Calculated properties

C11H14N2O3 [P1] by r²SCAN+rVV10 shifted to the HSE06 gap => long-wavelength index of refraction 1.78, electronic dielectric constant 3.15, 589 nm refractive index 1.87, Δn(λ → ∞) 0.212, birefringence Δn at 589 nm 0.282, Abbe number V_d 9.4
HfZn2Al [No. 123] by r²SCAN => Zn NQCC (absolute value) 14.4 MHz, highest Zn NQR frequency 4.25 MHz, Al-site V_zz 3.21 ×10²¹ V/m², electric field gradient asymmetry η at the aluminum nucleus 0.00, Al NQCC (absolute value) 11.4 MHz, highest Al NQR frequency 3.41 MHz
Y10Sn4C3 [No. 139] by r²SCAN (remark: metallic, and in good metals electrons carry most of the heat) => B/G 1.46, longitudinal sound velocity 5.21 km/s, shear wave velocity 3.12 km/s, Debye velocity 3.45 km/s, Debye temperature θ_D 354 K, glass limit of κ_lat 0.75 W/mK
YbYS3 [No. 63] by r²SCAN => m_e* 6.10 m_e
NbRu3Ga2 [No. 123] by r²SCAN => 400–700 nm absorption cross section per volume of a sphere in water in the small-particle limit 8.1 μm²/μm³, 700–1350 nm absorption cross section per volume of a sphere in water in the small-particle limit 4.5 μm²/μm³
RbPBr3 [P-1] by r²SCAN+rVV10 => average net Bader charge per Rb atom 0.84 e, average net Bader charge per P atom 0.61 e, average net Bader charge per Br atom -0.48 e
Pb2ZnNiO6 [R3] by HSE06 => theoretical smallest direct gap 0.85 eV
YMg4Ag5 [P4/mmm] by r²SCAN => Y-site V_zz -4.01 ×10²¹ V/m², electric field gradient asymmetry η at the yttrium nucleus 0.00